revM06 predicts that V substituting for Zn in ZnTe in F-43m (12.5% V) has a cell spin magnetic moment of 3 μ_B and a largest atomic spin magnetic moment of 2.687 μ_B.
PBEsol gives Te-site As (As_{Te}) in Hg3Te2Cl2 in #199 (1 in 8) a cell spin magnetic moment of 1 μ_B and a largest atomic spin magnetic moment of 0.250 μ_B.
HSE06 predicts that O-site H (H_{O}) (5-fold site) in LaFeO3 in #62 (1 in 24) has a cell spin magnetic moment of 29 μ_B and a largest atomic spin magnetic moment of 4.042 μ_B.
r²SCAN predicts that Ti-site Ca (Ca_{Ti}) in LiNbO3-type MgTiO3 in #161 (1 in 8) has a cell spin magnetic moment of 2 μ_B and a largest atomic spin magnetic moment of 0.570 μ_B.